DFT results

PET-OMAD-S (machine-learned potential) predicts that orthorhombic Pb2ZnS2Se (space group #36) (ε_biax = -0.5% in the (001) plane) has an E_strain of 0.313 meV/atom and a mean in-plane stress (negative in compression) of -0.373 GPa.
GGA-PBEsol gives monoclinic BaHfAsPO8 (space group #8) (ε_biax = +2.4% in the (100) plane) (remark: doubtful: two programs disagree under PBEsol) an E_strain of 7.488 meV/atom.